Computed values

crystal	functional	remark	result
MoCl$_{5}$_ads → MoCl$_{4}$_ads + Cl_ads on silicon-terminated Mo$_{5}$Si$_{3}$(110)	harmonic transition-state theory on rev-vdW-DF2	this method missed its lab check on barriers; a bond is so stretched that an adsorbate may be little more than its pieces; it probably has a faster way to split	log10 k$_{b}$ (s⁻¹ per site, unit coverages) at 300 °C 1.2
vanadium on W's site in free-standing monolayer WS2 (2H) under 2% biaxial compression	rev-vdW-DF2	-	preferred charge state when the Fermi level lies at the middle of the band gap -1 e